Simulation summary

Calculations on TiTaSiC3 in P3m1, no. 156 with r²SCAN (remark: without LO-TO splitting) yield a top zone-centre optical mode of 765 cm^-1. Calculations on NiCoLaAs2 in I-4m2, no. 119 (-2% [001] uniaxial strain) with r²SCAN (remark: doubtful: it relaxed to a cell whose proportions differ from the given one's by over 8%; without LO-TO splitting) yield a top zone-centre optical mode of 249 cm^-1. Calculations on Hf2NbCN2 in I4/mmm with GGA-PBEsol yield a ρ_0λ within the basal plane of 6.839 10⁻¹⁶ Ω m², a c-axis resistivity scaling figure of merit (ρ_0λ) of 27.35 10⁻¹⁶ Ω m², a Poisson's ratio (Voigt–Reuss–Hill average) of 0.240, a v_L (polycrystal) of 6.637 km s⁻¹, a transverse acoustic velocity v_T in polycrystalline form of 3.882 km s⁻¹ and a Θ_D (elastic) of 570.5 K. Calculations on PtW in Pmma, no. 51 with optB88-vdW yield a DOS within ~0.2 eV of E_F of 0.677 states/eV per atom and an average Fermi velocity of 3.918 10⁵ m/s. With OFR2, we obtain for NiTeO in P4/nmm, no. 129 (remark: doubtful: a missing or small moment may come from starting with too little spin, or none) a DOS within ~0.4 eV of E_F of 0.765 states/eV per atom. With r²SCAN, we obtain for InAl2P2Sb in Cm (remark: doubtful) a harmonic mean of the directional hole effective masses of 0.247 m0. With GGA-PBEsol, we obtain for La2Pd2PBiO2 in P4mm (at 5 GPa) (remark: without LO-TO splitting) a top zone-centre optical mode of 394 cm^-1. With PBE0, we obtain for TeAsBr in P3m1, no. 156 a theoretical VBM–CBM gap of 2.25 eV. With SevenNet-0 (machine-learned potential), we obtain for Pt8Zr in I4/mmm, no. 139 a volume of 16.2 Å³ per atom. With MS2, we obtain for ScHfTi2C4 in P2/m (remark: doubtful: it includes the strain energy of another functional's geometry) a formation energy from the elements of -0.76 eV atom⁻¹. Calculations on Mg2Cs2Si2O7 in P-31m, no. 162 with r²SCAN yield a volume of 12.9 Å³ per atom. Calculations on Hg2Cd3S4Te in Imm2, no. 44 (biaxially strained by +3% in the (100) plane) with HISS+SOC yield a volume of 27.7 Å³ per atom. Calculations on KBe4As3 in P4/mmm with MACE-MPA-0+D3(BJ) (machine-learned potential) yield a Voigt–Reuss–Hill shear modulus of 35.72 GPa, a Hill-averaged Young's modulus of 90.79 GPa, a single-crystal elastic constant C11 of 139.0 GPa, a single-crystal elastic constant C12 of 15.93 GPa, a single-crystal elastic constant C13 of 41.90 GPa and a single-crystal elastic constant C33 of 116.8 GPa. With WC, we obtain for MoTiN in P4/nmm, no. 129 a DOS within ~0.4 eV of E_F of 0.551 states/eV per atom. Calculations on ordered Sr2Ge0.5Sn0.5 in R-3m, no. 166 with mTASK yield a harmonic mean of the directional hole effective masses of 0.852 m0. Calculations on Cd2SrF6 in P-31m, no. 162 with r²SCAN yield a formation energy from the elements of -3.00 eV atom⁻¹.